According to r2SCAN, PdLa₂Si₃ (Fmmm, no. 69) has a theoretical density of 5.88 g/cm³, a cohesive energy of 5.31 eV/atom and a total DOS at the Fermi energy of 0.635 per eV per atom.
At the r2SCAN level, ZnMg₂N₂ (C2/c, no. 15) shows a magnetization M of 0.00 Bohr magnetons per atom.
As measured, SnCu3 (phase not stated) has a density of 8.9 g/cm³ (298 K). At the r2SCAN level, SnCu₃ (Pm3̄m, no. 221) shows a theoretical density of 9.15 g/cm³, an energy relative to competing phases of 74 meV atom⁻¹, a cohesive energy of 3.66 eV/atom and a total DOS at the Fermi energy of 0.27 per eV per atom.
At the r2SCAN level, GaCo₄Mn₂W (P4/mmm, no. 123) shows a largest atom-resolved magnetic moment of 3.43 μB, a magnetisation μ0M of 1.31 T, a Fermi-level spin polarization magnitude of 85 % and an E(lowest non-FM order) − E(FM) of 111 meV per magnetic atom.
At the r2SCAN level, α-MgSO₄ shows a theoretical direct gap Eg^dir of 6.66 eV.
At the HSE06 level, Be₃OF₄ (Ima2, no. 46) shows a theoretical direct gap Eg^dir of 10.42 eV.
At the r2SCAN level, SrCuCrS3 (Cmcm) shows a theoretical direct gap Eg^dir of 0.66 eV.
According to r2SCAN+rVV10, CdPoO₃ (Cc, no. 9) has an atomic volume of 14.8 Å^3/atom.